DFT results

Formula  Symmetry  System  Method  Remark  Defect formation energy [eV]
In6GaSb7 (indium gallium antimonide)  R3m, rhombohedral  In(Sb)^× defect (site 5 of 7), 42-site supercell, all Δμ = 0 relative to the elemental phases  DFT-r2SCAN  doubtful: it includes the strain energy of another functional's geometry  1.48
Ru-Fe-Sn compound Ru2FeSn  Fm-3m, cubic  Fe(Ru)^× defect, 32-site supercell, all Δμ = 0 relative to the elemental phases  DFT-PBEsol  -  0.10